Computed values

Formula & Space group & Case & Theory & Result \\
\hline
YHf2B6 & P6/mmm, No. 191 & - & r2SCAN & power reflection coefficient at 633 nm 44 %; reflectance difference between polarizations at 633 nm 6 points \\
Ag2S & P212121 & wavelength: 633, thickness: 10 & r2SCAN & power reflection coefficient at 633 nm 33 %; localized surface plasmon resonance quality factor −ε_1/ε_2 at 633 nm 0.00; lightness L* 66; a* (redness/greenness) -2; colour coordinate b* -3; chroma in the L*a*b* color space 4 \\